* vacuum-separated HfO2 (101) slab containing 6 cation planes and constructed from the non-centrosymmetric orthorhombic structure (space group Pca2_1), polar c axis, 1 O²⁻ moved from the negative face to the positive face per 1×2 surface supercell of 73 Å²: HSE06 on r2SCAN+rVV10 geometries (remark: not checked against measurements; the k-mesh can miss a band edge) ionization energy (IE) of the surface toward which the polarization points 7.15 eV, ionization potential of the negatively polarized surface 6.85 eV, electron affinity χ of the positively poled surface 2.09 eV, electron affinity of the negative polar surface 1.78 eV, computed band gap (counting any surface states) 5.06 eV
* vacuum-separated Hf0.5Zr0.5O2 (011) slab containing 4 cation planes and constructed from the non-centrosymmetric orthorhombic structure (space group Pca2_1), c as the polar axis, Hf and Zr alternating plane by plane, 37 Å² slab cell with 1 × (F replacing O on its negative face plus F⁻ added on its positive face): HSE06 on r2SCAN+rVV10 geometries (remark: not checked against measurements; the k-mesh can miss a band edge) ionization energy (IE) of the surface toward which the polarization points 9.17 eV, ionization potential of the negatively polarized surface 7.18 eV, electron affinity χ of the positively poled surface 3.80 eV, electron affinity of the negative polar surface 1.82 eV, computed band gap (counting any surface states) 5.37 eV
* vacuum-separated ZrO2 (110) slab containing 8 cation planes and constructed from the non-centrosymmetric orthorhombic structure (space group Pca2_1), P ∥ c, 3 × (O → NH) per face, 37 Å² cell: one-shot HSE06 on r2SCAN+rVV10 orbitals and geometries (remark: not checked against measurements; sensitive to the arrangement of H; the k-mesh can miss a band edge) surface ionization potential on the side where the vacuum level lies higher 5.96 eV, ionisation energy on the lower-vacuum-level side 5.50 eV, higher-vacuum-level-side electron affinity 1.30 eV, EA (lower-vacuum-level face) 0.84 eV, computed band gap (counting any surface states) 4.66 eV